an N vacancy near the interface of Si3N4 on the polar faces of Al0.25Ga0.75N, 5.9 Å into the Al0.25Ga0.75N from interface 2, the N face, (000-1), of Al0.25Ga0.75N against Si3N4, at a site bonded to 2 Al + 2 Ga by r2SCAN (remark: one site in one model; shallow levels aren't counted) → lowest-energy charge state with the Fermi level at the Al<sub>0.25</sub>Ga<sub>0.75</sub>N valence band edge 1 e, thermodynamically stable charge state at E<sub>F</sub> = E<sub>CBM</sub> in Al<sub>0.25</sub>Ga<sub>0.75</sub>N 0.00 e
interstitial H near the interface of Al2O3 on Al0.25Ga0.75N(0001), 0.9 Å into the Al0.25Ga0.75N from interface 2, the N face, (000-1), of Al0.25Ga0.75N against Al2O3, bonded to 1 N at charge +1, bonded to 2 Al at charge -1 by HISS (remark: one site in one model; shallow levels aren't counted; its depth differs with its charge) → lowest-energy charge state with the Fermi level at the Al<sub>0.25</sub>Ga<sub>0.75</sub>N valence band edge 1 e, thermodynamically stable charge state at E<sub>F</sub> = E<sub>CBM</sub> in Al<sub>0.25</sub>Ga<sub>0.75</sub>N -1 e